Calculated properties

Task: estimate the PET-OMat-S (machine-learned potential) result for ordered In0.5Ga0.5N (P-4m2) (sheared by +5.4% between the [110] and [001] axes).
Answer: lowest zone-centre optic mode frequency (negative when imaginary) 142.8 cm⁻¹